Computed values

* Zr3W2Si3 (P63/mcm): PET-OMat-S (machine-learned potential) lowest ω_opt(Γ) (< 0 if imaginary) 77.69 cm⁻¹
* HfO5W (Pm, No. 6): PET-OMat-S (machine-learned potential) lowest ω_opt(Γ) (< 0 if imaginary) 19.15 cm⁻¹
* HgN2Zr2 (P4mm, No. 99): PET-OMAD-S (machine-learned potential) lowest ω_opt(Γ) (< 0 if imaginary) -37.85 cm⁻¹
* Cs2I6W (Fm-3m, No. 225): MACE-MPA-0 (machine-learned potential) lowest ω_opt(Γ) (< 0 if imaginary) 15.55 cm⁻¹
* BrKO3 (R3m, No. 160): DFT (r2SCAN) lowest ω_opt(Γ) (< 0 if imaginary) 98.77 cm⁻¹
* ordered Cd0.5Zn0.5O (P3m1, No. 156): MACE-MPA-0 (machine-learned potential) lowest ω_opt(Γ) (< 0 if imaginary) 67.37 cm⁻¹
* ordered Mg0.5Zn0.5O (P3m1, No. 156): PBE+U lowest ω_opt(Γ) (< 0 if imaginary) 138.6 cm⁻¹
* Y2ScInN4 (P4mm): PET-OMAD-S (machine-learned potential) lowest ω_opt(Γ) (< 0 if imaginary) 83.95 cm⁻¹
* silicon(IV) oxide (P6_422, No. 181), (0001) biaxial strain, ε = +0.8%: non-SCC DFTB (tight binding) lowest ω_opt(Γ) (< 0 if imaginary) -36.88 cm⁻¹
* YLaAl2O6 (P-3m1): MACE-MPA-0+D3(BJ) (machine-learned potential) lowest ω_opt(Γ) (< 0 if imaginary) 99.24 cm⁻¹
* Sb2SeTe2, sheet, +1% biaxial strain in its plane: PET-OMat-S (machine-learned potential) lowest ω_opt(Γ) (< 0 if imaginary) 46.54 cm⁻¹
* ThCr2Si2 (I4/mmm): PET-OMat-S (machine-learned potential) lowest ω_opt(Γ) (< 0 if imaginary) 144.7 cm⁻¹
* BaSrHf2O6 (R3m): DFT-PBEsol lowest ω_opt(Γ) (< 0 if imaginary) -136.2 cm⁻¹
* NbW2 (I4/mmm, No. 139), (001) biaxial strain, ε = +0.8%: DFT-PBE lowest ω_opt(Γ) (< 0 if imaginary) 150.8 cm⁻¹
* Al2KNaTe4 (I422, No. 97), +3% [001] uniaxial strain: DFT-PBEsol lowest ω_opt(Γ) (< 0 if imaginary) 49.03 cm⁻¹
* In2MnSr (I4/mmm, No. 139): MACE-MPA-0 (machine-learned potential) (remark: not the ground state) lowest ω_opt(Γ) (< 0 if imaginary) 14.02 cm⁻¹
* hcp metallic silver, (0001) plane strained biaxially by -3%, remaining dimensions unchanged: PET-OMat-S (machine-learned potential) lowest ω_opt(Γ) (< 0 if imaginary) 63.60 cm⁻¹
* MoSTe (R3m), at 1 GPa: DFT (LDA) lowest ω_opt(Γ) (< 0 if imaginary) 165.2 cm⁻¹
* CNNbTa (Pmm2, No. 25): PET-OMat-S (machine-learned potential) lowest ω_opt(Γ) (< 0 if imaginary) 167.8 cm⁻¹
* Ga3PAs2 (Imm2), on the lattice of In3PAs2: PET-OMat-S (machine-learned potential) lowest ω_opt(Γ) (< 0 if imaginary) 79.77 cm⁻¹
* Au3Be4In (R3, No. 146): MACE-MPA-0 (machine-learned potential) lowest ω_opt(Γ) (< 0 if imaginary) 60.94 cm⁻¹
* wurtzite boron nitride, (0001) biaxial strain, ε = -2.25%: DFT (r2SCAN) lowest ω_opt(Γ) (< 0 if imaginary) 489.5 cm⁻¹
* zincblende Si0.5Ge0.5 (F-43m, No. 216), -2% [111] uniaxial strain: PET-OMAD-S (machine-learned potential) lowest ω_opt(Γ) (< 0 if imaginary) 405.7 cm⁻¹
* ScSi2Yb (Amm2, No. 38): MACE-MPA-0 (machine-learned potential) lowest ω_opt(Γ) (< 0 if imaginary) 134.1 cm⁻¹
* Sc3BSn (Pm-3m), +2% uniaxial strain along [111]: DFT (r2SCAN) lowest ω_opt(Γ) (< 0 if imaginary) 114.0 cm⁻¹
* ordered Hf0.5Ti0.5N (P-6m2, No. 187): PET-OMat-S (machine-learned potential) lowest ω_opt(Γ) (< 0 if imaginary) 167.7 cm⁻¹
* strontium gallium tantalate (I4/m, No. 87), (001) biaxial strain, ε = +1%: DFT-PBE lowest ω_opt(Γ) (< 0 if imaginary) -55.87 cm⁻¹, mean high-frequency relative permittivity 4.528, zero-frequency electronic refractive index (directional average) 2.128, birefringence n∥ − n⊥ relative to the optic axis 0.008
* CdMg2O6Zn3 (P3m1, No. 156): MACE-MPA-0 (machine-learned potential) lowest ω_opt(Γ) (< 0 if imaginary) 59.15 cm⁻¹
* KAuS (Cmcm), -0.8% uniaxial strain along [001]: DFT-PBEsol lowest ω_opt(Γ) (< 0 if imaginary) 41.71 cm⁻¹, mean high-frequency relative permittivity 4.857, zero-frequency electronic refractive index (directional average) 2.204
* HgPbSSe (P4/mmm, No. 123): PET-OMat-S (machine-learned potential) lowest ω_opt(Γ) (< 0 if imaginary) -57.51 cm⁻¹
* AsGaIn2Sb2 (P3m1, No. 156), under 3 GPa pressure: DFT (LDA) lowest ω_opt(Γ) (< 0 if imaginary) 29.83 cm⁻¹
* lead monotelluride (P6_3/mmc, No. 194), (0001) biaxial strain, ε = -3%: CHGNet 0.3.0 (machine-learned potential) lowest ω_opt(Γ) (< 0 if imaginary) 18.43 cm⁻¹